Computed values

We ran r2SCAN+rVV10 on an orthorhombic (Pca2_1) ZrO$_2$(001) ferroelectric capacitor with Mo(110) electrodes at zero bias (8 cation planes thick, bcc Mo strained to fit the film, abrupt single-domain model, polarization counted from cubic fluorite, with 1/2 O added for each outermost cation at its top interface, polarized toward the top interface) (remark: not checked against measurements) and found that its out-of-plane zero-field polarization of the structure at the film center, relative to cubic fluorite is 53.4 μC/cm2, its D-field in the middle of the film is 53.4 μC/cm2, its strain normal to the interface at the film's mid-thickness, taking bulk with the same in-plane lattice as zero is 0.0 % and its avg. out-of-plane polar cation–anion offset (bulk) is 0.29 Å.